First-principles data

Calculations on hexagonal Ti2AlC (space group P63/mmc, hexagonal) (MAX phase, (10-10)[-12-10] shear, other stresses relaxed) with r²SCAN yield a Cauchy shear stress at 21% shear strain of 19.8 GPa, a Cauchy shear stress at 22.8% shear strain of 19.2 GPa and a Cauchy shear stress at 24.5% shear strain of 17.7 GPa.
With r²SCAN, we obtain for BeO (space group P63mc) (wurtzite structure, in shear on (0001) along [1-100], other stresses relaxed) a Cauchy shear stress at 21% shear strain of 24.3 GPa, a Cauchy shear stress at 24.5% shear strain of 26.3 GPa, a Cauchy shear stress at 28% shear strain of 27.5 GPa and a Cauchy shear stress at 31.5% shear strain of 26.9 GPa.
With RPBE, we obtain for TaSi2 (space group P6222) (C40 structure, in shear on (11-20) along [0001], other stresses relaxed) a Cauchy shear stress at 1.4% shear strain of 1.86 GPa, a Cauchy shear stress at 3.5% shear strain of 4.62 GPa, a Cauchy shear stress at 7% shear strain of 9.09 GPa, a Cauchy shear stress at 10.5% shear strain of 13.2 GPa, a Cauchy shear stress at 14% shear strain of 16.7 GPa and a Cauchy shear stress at 17.5% shear strain of 19.3 GPa.
With GGA-PBEsol, we obtain for InAs (space group F-43m) (in shear on (110) along [001], other stresses relaxed) a Cauchy shear stress at 1.4% shear strain of 0.50 GPa, a Cauchy shear stress at 3.5% shear strain of 1.25 GPa, a Cauchy shear stress at 7% shear strain of 2.51 GPa, a Cauchy shear stress at 10.5% shear strain of 3.73 GPa, a Cauchy shear stress at 14% shear strain of 4.87 GPa and a Cauchy shear stress at 17.5% shear strain of 5.93 GPa.
With r²SCAN, we obtain for trigonal Pd2Al3 (space group P-3m1, trigonal) (D513, (11-20) plane sheared toward [0001], other stresses relaxed) (remark: the indices depend on the axes' setting, which may be turned 180° about c from the usual one) a Cauchy shear stress at 18.4% shear strain of 9.37 GPa, a Cauchy shear stress at 19.2% shear strain of 8.46 GPa and a Cauchy shear stress at 21% shear strain of 2.88 GPa.
Calculations on cubic ruthenium monosilicide (space group Pm-3m, cubic) (under (123)[-1-11] shear, all other stress components relaxed) with r²SCAN yield a Cauchy shear stress at 1.4% shear strain of 1.79 GPa, a Cauchy shear stress at 3.5% shear strain of 4.70 GPa, a Cauchy shear stress at 7% shear strain of 9.97 GPa, a Cauchy shear stress at 10.5% shear strain of 14.7 GPa and a Cauchy shear stress at 14% shear strain of 17.5 GPa.
Calculations on cubic Mo3Al (space group Pm-3n, cubic) (Cr3Si-type, (001)[110] shear, other stress components relaxed) with r²SCAN yield a Cauchy shear stress at 1.4% shear strain of 1.56 GPa, a Cauchy shear stress at 3.5% shear strain of 3.90 GPa, a Cauchy shear stress at 7% shear strain of 7.67 GPa, a Cauchy shear stress at 10.5% shear strain of 11.2 GPa, a Cauchy shear stress at 14% shear strain of 14.5 GPa and a Cauchy shear stress at 17.5% shear strain of 17.3 GPa.
With rev-vdW-DF2, we obtain for hexagonal molybdenum disulphide (space group P63/mmc, hexagonal) (2H structure, (0001)[2-1-10] shear strain applied, other strain components free to relax) a Cauchy shear stress at 8.8% shear strain of 0.63 GPa and a Cauchy shear stress at 10.5% shear strain of 0.52 GPa.
With RPBE, we obtain for cubic cobalt monosilicide (space group P213, cubic) (B20 structure, relaxed shear on (001) along [010]) a Cauchy shear stress at 1.4% shear strain of 1.61 GPa, a Cauchy shear stress at 3.5% shear strain of 4.02 GPa, a Cauchy shear stress at 7% shear strain of 7.81 GPa, a Cauchy shear stress at 10.5% shear strain of 11.1 GPa, a Cauchy shear stress at 14% shear strain of 13.6 GPa and a Cauchy shear stress at 15.8% shear strain of 14.2 GPa.
Calculations on cubic scandium nitride (space group Fm-3m, cubic) (under (001)[110] shear, all other stress components relaxed) with RPBE (remark: past the first instability in r2SCAN) yield a Cauchy shear stress at 21% shear strain of 25.6 GPa, a Cauchy shear stress at 24.5% shear strain of 26.1 GPa and a Cauchy shear stress at 28% shear strain of 25.2 GPa.
Calculations on GaSb (space group F-43m) (in shear on (001) along [110], other stresses relaxed) with RPBE yield a Cauchy shear stress at 1.4% shear strain of 0.48 GPa, a Cauchy shear stress at 3.5% shear strain of 1.21 GPa, a Cauchy shear stress at 7% shear strain of 2.35 GPa, a Cauchy shear stress at 10.5% shear strain of 3.37 GPa, a Cauchy shear stress at 14% shear strain of 4.23 GPa and a Cauchy shear stress at 17.5% shear strain of 5.04 GPa.
Calculations on hexagonal cobalt (space group P63/mmc, hexagonal) ([1-100] shear on (0001) at fixed hydrostatic p = 4 GPa, other σ_ij relaxed, σ and ε taken with respect to the unsheared state at p) with r²SCAN yield a Cauchy shear stress at 1.4% shear strain of 1.05 GPa, a Cauchy shear stress at 3.5% shear strain of 2.36 GPa, a Cauchy shear stress at 5.2% shear strain of 3.23 GPa, a Cauchy shear stress at 6.1% shear strain of 3.59 GPa, a Cauchy shear stress at 7% shear strain of 3.89 GPa and a Cauchy shear stress at 7.6% shear strain of 4.05 GPa.